Computed values

r²SCAN gives PtAg4Zn5 [P4/mmm] an average interband dielectric loss factor ε″ over the 800–2500 nm band of 20.
r²SCAN predicts that Ni4Y2Ge3P [P4mm, #99] has an average interband dielectric loss factor ε″ over the 800–2500 nm band of 23.
r²SCAN predicts that Sc2GaB2 [Cmmm] has an average interband dielectric loss factor ε″ over the 800–2500 nm band of 24.
r²SCAN predicts that Ta4BTe5 [C2/m] has an average interband dielectric loss factor ε″ over the 800–2500 nm band of 17.
r²SCAN predicts that HfSi [Cmcm, #63] has an average interband dielectric loss factor ε″ over the 800–2500 nm band of 38.
r²SCAN gives SnU2N2 [I4/mmm, #139] an average interband dielectric loss factor ε″ over the 800–2500 nm band of 15.
r²SCAN predicts that LiEu3O4 [Pnma] has an average interband dielectric loss factor ε″ over the 800–2500 nm band of 2.0.
r²SCAN predicts that Zr3PdPt2Zn2In [Amm2] has an average interband dielectric loss factor ε″ over the 800–2500 nm band of 29.